Computed values

According to r2SCAN meta-GGA, GaHgCdCsSe4 [C2, no. 5] has a mean distance from Hg to its 2 nearest neighbours of 2.490 Å and a mean distance from Cd to its 2 nearest neighbours of 2.505 Å.